crystal & symmetry & case & functional & remark & result \\
\hline
FeZrO3 & R3c, No. 161 & - & PBE & - & calculated smallest valence-to-conduction band gap at the same k-point 0.320 eV \\
BiFe2AlO6 & R3, No. 146 & -4.5% biaxial strain in the (0001) plane & HSE06 & - & calculated electronic band gap 2.36 eV \\
chromium tantalate (CrTaO4) & Pmn21, No. 31 & no spin & PBEsol & - & volume per atom 11.1 Å^3/atom \\
ScPb2SbO6 & Fm-3m & -1.5% biaxial strain in the (111) plane, other dimensions held & PBE & doubtful: the cells may differ in a second way, such as a distortion that only some of them made, so their differences needn't come from the stated change & mean NN distance 2.159 Å; shortest Sb–neighbor distance in the first coordination shell 1.986 Å; maximum first-shell Sb–neighbour separation r_max 1.986 Å \\